Calculated properties

1. RbAgPuS3 (No. 63): r2SCAN+rVV10 avg. Bader vol. (Rb) 27.2 Å3, avg. Bader vol. (Ag) 19.3 Å3, avg. Bader vol. (Pu) 18.8 Å3, avg. Bader vol. (S) 29.2 Å3
2. GaH2(BH4) (C2/c): hybrid DFT (HSE06) theoretical smallest valence-to-conduction band separation at the same k-point 6.35 eV, theoretical E_g^SOC 6.15 eV
3. Cu6AgGa (No. 187): DFT (r2SCAN) free-carrier plasma frequency 6.96 eV, rms band velocity at the Fermi level 9.59 ×10⁵ m/s, figure of merit ρ_0λ 10.3 ×10⁻¹⁶ Ω m², minimum plasma frequency 6.41 eV, largest principal plasma frequency 7.94 eV, figure of merit ρλ along the optimal transport axis 8.15 ×10⁻¹⁶ Ω m²
4. Ni6CuZn5 (Immm): DFT (r2SCAN) V/N 11 Å^3/atom
5. KBa4B3N6 (No. 229): DFT (r2SCAN) theoretical smallest valence-to-conduction band separation at the same k-point 2.94 eV
6. Ca2Zn6Sn3 (P-62m): DFT (r2SCAN) bulk modulus 54 GPa
7. Ag8Zn2In (No. 12): DFT (r2SCAN) ε_2^inter(0.5 eV) 77, ε_2^inter(0.75 eV) 48, ε_2^inter(1 eV) 21, ε_2^inter(1.25 eV) 9.1, ε_2^inter(1.5 eV) 5.4, ε_2^inter(2 eV) 5.0
8. AcIr3Ge2 (P6/mmm): DFT (r2SCAN) V/N 18 Å^3/atom
9. C4H8K2N4NiO10 (P21/c): r2SCAN+U+rVV10 electron effective mass m_e* at 5° from c 38 m_e
10. Sc4MgRhCu2 (R-3m): DFT (r2SCAN) avg. Bader vol. (Sc) 12.4 Å3, avg. Bader vol. (Mg) 9.8 Å3, avg. Bader vol. (Rh) 28.8 Å3, avg. Bader vol. (Cu) 28.9 Å3
11. KRu2O8 (No. 12): DFT (r2SCAN) enthalpy of formation -1.0 eV per atom
12. FeCo3Zn2 (No. 65): DFT (r2SCAN) Fe–Co nearest-neighbor distance 2.43 Å, Co–Zn nearest-neighbor distance 2.45 Å
13. La4RuRh (No. 15): DFT (r2SCAN) worst-axis resistivity scaling figure of merit ρ_0 × λ 41.7 ×10⁻¹⁶ Ω m²
14. AgMn3Sn2S8 (No. 160): DFT (r2SCAN) V/N 21 Å^3/atom
15. K3BiZn2O6 (No. 12): DFT (r2SCAN) electron effective mass in a direction tilted 6 degrees from the a axis 0.41 m_e, effective electron mass in the b direction 0.44 m_e, effective mass of electrons at an angle of 6° to the normal of the ab plane 0.61 m_e
16. Ca2NbN3 (Cmce): DFT (r2SCAN) V_zz at the Nb nucleus -11.6 ×10²¹ V/m², (V_xx − V_yy)/V_zz at the Nb site 0.61, unsigned quadrupole coupling constant (QCC) of Nb 89.6 MHz, highest-frequency Nb NQR line 14.5 MHz